DFT results

r²SCAN (on a learned potential's structures, which DFT didn't relax again where its forces were small, with any size correction from that potential's own relaxations) predicts that NaCaBiO4 (space group P4122) (ion: Na, by: vacancy, directions: 1) has an E_m(V_Na) along the lowest-barrier path of 0.22 eV. PBEsol+DMFT at 600 K with a fixed double counting, paramagnetic gives TmFePt4 (space group F-43m) (double counting: fixed, bands: pbesol, kelvin: 600) (remark: 4f levels left out; 4f moments left out) a PM-state E_gap (DMFT) of 0.0 eV, a largest screened local moment along one axis from paramagnetic DMFT of 2.90 Bohr magnetons and a largest equal-time local moment along one axis in DMFT of 2.99 Bohr magnetons.